DFT results

When Nb(S2)(P2S6) (space group Cmce) (at 300 K) is calculated with r2SCAN+rVV10, the median free path (heat carriers) is 28 nm, the median speed (heat carriers) is 2.4 km/s and the median lifetime (heat carriers) is 11 ps. We ran DFT-r2SCAN on Ba(IO3)2 (space group C2/c) (at 300 K) and found that its median free path (heat carriers) is 11 nm, its median speed (heat carriers) is 1.8 km/s and its median lifetime (heat carriers) is 5.5 ps.